a 3-atom Mo cluster on bare RuO2(110) was studied in GGA-PBEsol (remark: the slab's magnetism may be an artefact; the same calculation in r2SCAN+rVV10 missed its lab check; reactions weren't searched for, so a lower one may exist), where its energy of a form that breaks surface bonds, relative to the lowest intact form equals -3.84 eV. Within scalar-relativistic PBE0, the Ga + Hf system (two neutral atoms in free space) (lowest electronic state found, head-on collision, vs. center-of-mass energy) (remark: not checked against measurements) is found to have a distance of closest approach (at 300 eV) of 0.877 Å, a distance of closest approach (at 1000 eV) of 0.656 Å and a distance of closest approach (at 3000 eV) of 0.4808 Å. Within rev-vdW-DF2, atomic Ti adsorbed on N/Ti-terminated TiN(100) is found to have a shortest bond from adsorbate Ti to surface N of 2.02 Å and a shortest bond from adsorbate Ti to surface Ti of 2.44 Å. perovskite-type SrTiO<sub>3</sub> ((111) film clamped to the lattice of BaSnO3, space group Cc, pseudocubic axes a ≤ b ≤ c) was studied in GGA-PBEsol (remark: not checked against measurements; omits the quantum motion that keeps real SrTiO3 non-polar), where its mean polar displacement of Ti along a equals 0.179 Å, its mean polar displacement of Ti along b equals 0.147 Å and its mean polar displacement of Ti along c equals 0.147 Å. Within RPBE ΔSCF on r²SCAN+rVV10 geometries, a surface Co atom (bonded to 9 Co, and to Cl of the adsorbate; 0.1 Å above the adsorbate-free surface's top heavy atom; one of 6 alike) beside reacted BCl3 (split into BCl (on Co) and 2 × Cl (on Co)) on uncovered (0001) face of cobalt (θ = 1.19 nm⁻²) (remark: its lab check passed, but had no case like this; other products may be lower; about the mean of a spin-split line) is found to have a core-level Co 2p3/2 binding-energy shift (relative to the substrate's own line) of -0.19 eV. Within DD-PBE0, interstitial O in amorphous In-Zn oxide (In:Zn = 5:1) (at a site where it rests at charge 0 as a peroxide ion, with O bonded to In at 2.24 Å, In at 2.26 Å, In at 2.48 Å, and O bonded to Zn at 1.99 Å, In at 2.16 Å, In at 2.47 Å) (remark: a learned potential made the glass; not checked against measurements, and a related check on crystals missed; one site in one model) is found to have a transition level below conduction band (0/-2) of 0.84 eV and a transition level above valence band (0/-2) of 1.68 eV. Within r²SCAN+rVV10, the etch step (*O)2(*SiH)SiH + H2O2(g) → (*O)(*SiH)SiH(OH) + *OOH (H2O2 breaking the Si-O back bond; O inserted in two of its back bonds) on (2×1) Si(100) with one hydrogen atom chemisorbed on each atom of the surface dimers (A<sub>cell</sub> = 1.18 nm²) (remark: not checked against measurements) is found to have a reaction energy (from the separated reactants to the product) of -0.39 eV. Within r²SCAN ΔSCF, substitutional Sn on the La site in hexagonal La<sub>2</sub>O<sub>3</sub> (P-3m1, no. 164) (charge +1, on the O site with 4 La at 2.37 to 2.45 Å, atom: O with 4 La at 2.30 to 2.56 Å and 3 O at 2.84 to 2.87 Å, part of the defect) (remark: such values missed their lab check) is found to have a core-level O 1s binding-energy shift (relative to the mean over O's sites in the perfect crystal) of -0.02 eV, an initial-state part of the O 1s shift (relative to the mean over O's sites in the perfect crystal) of -0.20 eV and a final-state (screening) part of the O 1s shift (relative to the mean over O's sites in the perfect crystal) of 0.18 eV.